DFT-PBEsol run on monoclinic BiMnSe3(0 1 0) surface in #11, 3.6 Å thick film finished: specific surface energy = 0.34 J m-2
HISS run on tetragonal calcium tungstate(1 0 0) surface in #141, 3.7 Å thick film (remark: doubtful: it includes the strain energy of another functional's geometry) finished: specific surface energy = 0.43 J m-2
DD-RSH-CAM run on Ga3AlN4 in I-42m finished: calculated largest E_g near the Fermi energy = 4.122 eV, calculated energy gap between occupied and unoccupied states = 4.122 eV; vs lab value: Al0.25Ga0.75N (alloy, amorphous): optical gap 4.1 eV (film, from transmission cutoff near 300 nm, UV-visible transmission)
PET-OMat-S (machine-learned potential) run on rhombohedral Sc4Zn3Si(10-10) surface in #166, 6.7 Å thick film finished: specific surface energy = 1.28 J m-2
r²SCAN+SOC run on tetragonal Mg2Y3Ag(1 1 0) surface in #123, 10.4 Å thick film finished: E_vac − E_F = 3.61 eV
MGGAC run on tetragonal CsRu2As2 in #139 finished: electronic density of states near the Fermi level (within about 0.2 eV) = 0.680 states/eV per atom
r²SCAN+SOC run on trigonal KNaCu2Te2(11-20) surface in #164, 6.6 Å thick film (remark: doubtful: it includes the strain energy of another functional's geometry) finished: specific surface energy = 0.43 J m-2
DFT-HSE06 run on Cr in Pm-3n, Ni substituting for Cr (14-fold site), 1 in 32 finished: substitution energy E_sub = 1.16 eV
DFT (LDA) run on monoclinic Li6TaNbO8 in #6 (remark: doubtful: it includes the strain energy of another functional's geometry) finished: excess enthalpy over a mechanical mixture of Pmn21 Li3NbO4 and Pmn21 Li3TaO4 = 0.060 meV/atom
DFT-PBEsol run on tetragonal Y2Pt4Al3Ge in #115, neutral V_Pt defect (site 1 of 3), supercell size: 30 atoms, reference: pure elements finished: E_form = 2.39 eV
DFT-r2SCAN run on orthorhombic Ag2GeS2Te in #44 finished: enthalpy of formation = -0.24 eV atom⁻¹
DFT-HSE06 run on monoclinic YAg8Al4 in #12, Zn_Al defect, 1/8 substitution finished: substitution energy E_sub = 0.24 eV